DFT results

[DFT (r2SCAN)] MnGaAl in No. 131: elastic constant (C11) = 212 GPa, elastic constant (C12) = -12.4 GPa, elastic constant (C13) = 40.7 GPa, elastic constant (C33) = 293 GPa, elastic constant (C44) = 70.4 GPa, elastic constant (C66) = 28.3 GPa
[r2SCAN shifted to the HSE06 gap] ZnMo2O7 in No. 4: onset of direct absorption at 1 per μm = 4.89 eV, theoretical onset above band gap = 0.04 eV, onset of direct absorption at 10 per μm = 5.11 eV, direct absorption at 589 nm = 0.00 per μm, efficiency of an ideal solar cell 0.5 μm thick by direct absorption = 0.0 %